DFT results

- H₆InGaN₂F₆ (Cm), (001) plane strained biaxially by +1%: r²SCAN electron band mass 0.55 m_e
- C4H7BrINTe2 (Cc): r²SCAN (remark: doubtful) electron band mass 2.58 m_e